Calculated properties

We ran r²SCAN+U on cubic ZnMnFe4O8 (100) (F-43m) and found that its valence band maximum below the vacuum level is 5.2 eV. When monoclinic MgCr2Se4 (001) (C2/m) is calculated with r2SCAN meta-GGA, the valence band maximum below the vacuum level is 5.5 eV. We ran r²SCAN+rVV10 on orthorhombic RbSF5 (210) (Pnma) and found that its valence band maximum below the vacuum level is 7.2 eV. When the (010) surface of Ag2ZnGeSe2S2 (Pmn21) is calculated with r2SCAN meta-GGA, the valence band maximum below the vacuum level is 5.4 eV. When monoclinic Rb2Mn3O4 (110) (C2/c) is calculated with r2SCAN meta-GGA, the valence band maximum below the vacuum level is 1.3 eV. We ran r²SCAN+rVV10 on orthorhombic ZnInAsTe (010) (Pmn2_1) and found that its valence band maximum below the vacuum level is 5.2 eV. We ran r²SCAN+rVV10 on the (010) surface of ZnAlON (Pmc21) and found that its valence band maximum below the vacuum level is 5.8 eV. We ran r2SCAN meta-GGA on rhombohedral CaZrN2 (10-14) (R-3m) and found that its valence band maximum below the vacuum level is 3.4 eV. When monoclinic SrFe2(SeO3)4 (112) (P2/m) is calculated with r²SCAN+U, the valence band maximum below the vacuum level is 7.3 eV. We ran r2SCAN meta-GGA on the (112) surface of TiGe4O10 (P-1) and found that its valence band maximum below the vacuum level is 8.0 eV. When tetragonal GeSe2 (110) (I-42d) is calculated with r2SCAN meta-GGA, the valence band maximum below the vacuum level is 5.9 eV. When tetragonal Ga2GeTe (110) (I-42d) is calculated with r2SCAN meta-GGA, the valence band maximum below the vacuum level is 4.8 eV. We ran r2SCAN meta-GGA on orthorhombic SnAs4O12 (100) (Pbcn) and found that its valence band maximum below the vacuum level is 9.0 eV. When orthorhombic HfZr2N4 (100) (Pnma) is calculated with r2SCAN meta-GGA, the valence band maximum below the vacuum level is 5.5 eV. We ran r2SCAN meta-GGA on scheelite-type BaMoO4 (001) and found that its valence band maximum below the vacuum level is 7.1 eV. When the (010) surface of Rb2Te2 (Pbam) is calculated with r2SCAN meta-GGA, the valence band maximum below the vacuum level is 3.0 eV. When monoclinic YBiO4 (11-1) (P2/c) is calculated with r2SCAN meta-GGA, the valence band maximum below the vacuum level is 7.1 eV. When the (001) surface of LuBi2O4Cl (P4/mmm) is calculated with r²SCAN+rVV10, the valence band maximum below the vacuum level is 6.8 eV. When tetragonal Tl2ZnSnTe4 (110) (I-42m) is calculated with r²SCAN+rVV10, the valence band maximum below the vacuum level is 4.5 eV. When the (011) surface of Mg2C3 (Pnnm) is calculated with r2SCAN meta-GGA, the valence band maximum below the vacuum level is 3.7 eV. When tetragonal Ag2CdGeS4 (001) (I-42m) is calculated with r2SCAN meta-GGA, the valence band maximum below the vacuum level is 5.4 eV. When monoclinic Zn2GeSiN4 (102) (P2_1) is calculated with r2SCAN meta-GGA, the valence band maximum below the vacuum level is 5.6 eV. We ran r²SCAN+rVV10 on orthorhombic CsSmMnSe3 (010) (Cmcm) (remark: 4f levels left out) and found that its valence band maximum below the vacuum level is 3.1 eV. When tetragonal CsPO2N2H4 (001) (P4_32_12) is calculated with r2SCAN meta-GGA, the valence band maximum below the vacuum level is 5.7 eV. We ran r²SCAN+rVV10 on tetragonal AgCuAl2S4 (102) (I-42m) and found that its valence band maximum below the vacuum level is 5.7 eV. When triclinic AgSe6Br2 (111) (P-1) is calculated with r2SCAN meta-GGA, the valence band maximum below the vacuum level is 5.8 eV. When rhombohedral Ho2SnI2 (0001) (R-3m) is calculated with r²SCAN+rVV10 (remark: 4f levels left out), the valence band maximum below the vacuum level is 4.2 eV. When the (100) surface of rock-salt MgSe (Fm-3m) is calculated with r2SCAN meta-GGA, the valence band maximum below the vacuum level is 5.5 eV. We ran r²SCAN+rVV10 on the (110) surface of HgCd2Te3 (Cmc21) and found that its valence band maximum below the vacuum level is 5.5 eV. When the (001) surface of Sr4SnN4 (P21/c) is calculated with r2SCAN meta-GGA, the valence band maximum below the vacuum level is 2.2 eV. We ran r²SCAN+U on monoclinic Sr4Cu2O7 (100) (P2_1/c) and found that its valence band maximum below the vacuum level is 3.7 eV. We ran r2SCAN meta-GGA on the (1-12) surface of La4MgTi3O12 (P-1) and found that its valence band maximum below the vacuum level is 2.8 eV.